Calculated properties

r²SCAN+rVV10 shifted to the HSE06 gap predicts that tetragonal Tl2PbI2Cl2 (I4/mmm, no. 139) has a RI at 589 nm (polarization ⊥ c) of 2.30 and a RI at 589 nm (along c) of 2.64. r²SCAN+rVV10 predicts that monoclinic CuMg2Cl6 (C2/m, no. 12) has a m*_DOS,h of 2.5 m0, a VB effective density of states at 300 K of 9.9e+19 per cm³ and a splitting between the top valence band and the next same-spin band of 0.40 eV.